Calculated properties

When cubic ordered Mg$_{0.25}$Hg$_{0.75}$ in Pm$\bar{3}$m is calculated with vdW-DF-C09, the D(E) averaged from about 0.2 eV below to about 0.2 eV above E$_F$ is 0.294 states/eV per atom and the mean carrier speed at the Fermi energy is 13.23 10⁵ m/s.
We ran DFT-PBE on AgAu2In3 in P3m1 and found that its D(E) averaged from about 0.2 eV below to about 0.2 eV above E$_F$ is 0.428 states/eV per atom.
When cubic Li$_2$IrGa in F$\bar{4}$3m is calculated with DFT-PBEsol, the D(E) averaged from about 0.2 eV below to about 0.2 eV above E$_F$ is 0.290 states/eV per atom and the mean carrier speed at the Fermi energy is 8.300 10⁵ m/s.
When SiGe in I-4m2 is calculated with DFT-r2SCAN, the D(E) averaged from about 0.2 eV below to about 0.2 eV above E$_F$ is 0.339 states/eV per atom and the mean carrier speed at the Fermi energy is 13.70 10⁵ m/s.
We ran DFT (LDA) on rhombohedral Zr$_5$CP$_4$ in R$\bar{3}$m (at 6 gigapascals) and found that its D(E) averaged from about 0.2 eV below to about 0.2 eV above E$_F$ is 0.371 states/eV per atom.
We ran rSCAN on orthorhombic GaAlNP in Pmm2 (ε$_{biax}$ = -1% in the (001) plane) (remark: doubtful) and found that its D(E) averaged from about 0.2 eV below to about 0.2 eV above E$_F$ is 0.025 states/eV per atom.
When trigonal In$_2$NP in P3m1 (strained +2.25% in shear between [11$\bar{2}$0] and [0001]) is calculated with DFT-r2SCAN, the D(E) averaged from about 0.2 eV below to about 0.2 eV above E$_F$ is 0.099 states/eV per atom.
We ran DFT-PBE on PdNiSi2 in P4mm and found that its D(E) averaged from about 0.2 eV below to about 0.2 eV above E$_F$ is 0.275 states/eV per atom and its mean carrier speed at the Fermi energy is 6.483 10⁵ m/s.